DFT results

Compound & Space group & Method & Volume [Å3/atom] \\
\hline
Cs16W7O29 & Pm, No. 6 & r²SCAN & 24.9 \\
orthorhombic SrHfO3 & Pnma, No. 62 & r²SCAN & 13.6 \\